Task: estimate the r2SCAN with independent particles and HSE06's gap result for LiMgAlF6 in P321 (gap: HSE06, wavelength: 589, thickness: 500).
Answer: variation of the optical absorption onset with polarisation 0.10 eV, α at λ = 589 nm 0.00 per μm, photovoltaic efficiency limit for an absorber thickness of 500 nm 0.0 %, IPA optical dielectric constant 1.91 and Abbe number 145.4

Q: What does r2SCAN+U with independent particles and HSE06's gap give for Ag$_2$Zn$_2$Mo$_3$O$_{12}$ in P1 (gap: HSE06, wavelength: 589, thickness: 500)?
A: The variation of the optical absorption onset with polarisation is 0.24 eV, the α at λ = 589 nm is 0.00 per μm, the photovoltaic efficiency limit for an absorber thickness of 500 nm is 0.4 %, the IPA optical dielectric constant is 4.31 and the Abbe number is 21.7.